According to r2SCAN, monoclinic ordered Al0.25In0.5Ga0.25P (space group No. 6) has an average bond length from In to its 4 closest atoms of 2.544 Å and an average bond length from Al to its 4 closest atoms of 2.380 Å. At the LDA level, a neutral W vacancy (site 2 of 3) in W3MoS4Te4 (space group P3m1) (36-atom cell) shows a maximum atom-resolved spin moment of 0.001 Bohr magnetons. According to LDA, the (010) surface plane of monoclinic ordered Sn0.5Ge0.25Si0.25 (space group No. 8) (5.5 Å film) has a calculated band-gap energy of 0.00 eV. According to PBE+D3(BJ), monoclinic ordered Na0.5Li0.5O2 (space group No. 10) (remark: doubtful: it includes the strain energy of another functional's geometry) has a formation energy per atom of -0.86 eV per atom. At the PBEsol level, monoclinic MgIn2As (space group No. 8) shows a mass density of 5.700 g/cm3, a mean NN distance of 2.750 Å and an average bond length from As to its 7 closest atoms of 2.833 Å. According to LDA, monoclinic ordered GeSe0.5Te0.5 (space group No. 11) has a V/N of 23.9 Å^3/atom. According to PBEsol, the (11-20) surface of SrZrO2 (space group R3m) (5.4 Å film) has a mean NN distance of 2.060 Å, a vertical distance between the film's topmost and bottommost nuclei of 3.978 Å and a shortest interatomic distance of 1.897 Å. At the PBE level, a 2D sheet of Ga6Te2SSe3 shows an average in-plane Young's modulus of the sheet of 62.56 N/m. At the r2SCAN level, trigonal Ti2HfCN2 (space group No. 156) shows a cell length a of 3.104 Å and a length of lattice vector c of 7.538 Å. At the MACE-MPA-0 (machine-learned potential) level, the (100) surface plane of tetragonal LaIrSi3 (space group No. 107) (8.5 Å film) shows a surface energy of 1.21 J/m². At the LDA level, the (10-10) surface of Pb2SSe (space group R-3m) (6.1 Å film) shows an electron affinity of 4.47 eV. According to PBE, an Al-on-Si substitution in cubic MoCoSi (space group No. 216) (12.5% Al) (remark: doubtful: the average over energy may be far from the value at the Fermi level itself, and can even change the other way) has a density of electronic states g(E) within roughly 0.4 eV on either side of the Fermi level of 0.978 states/eV per atom and a spin polarization near the Fermi level of 29.38 %. At the PET-OMat-S (machine-learned potential) level, S substituting for C (site 3 of 5) in Si6C5Ge (space group Cm) (1 in 15) shows a substitutional energy of 1.25 eV. At the PBEsol level, hexagonal InGa3C3 (space group No. 187) shows a cell length a of 3.449 Å, a length of lattice vector c of 9.736 Å, a mass density of 5.960 g/cm3, a mean NN distance of 2.045 Å and a shortest interatomic distance of 1.991 Å. At the PBE level, P substituting for O (site 3 of 8) in HfZrTi2O8 (space group Pm) (1 in 16) shows a cell length a of 5.950 Å, a b-axis lattice constant of 3.897 Å, a length of lattice vector c of 9.306 Å, an average of the 2 shortest interatomic distances from the doping site of 2.531 Å and a ΔV/V (per-atom volumes) of -5.338 %. According to optB88-vdW, a (10-10) thin film of SnCu (about 7 Å thick) has a work function of 4.43 eV.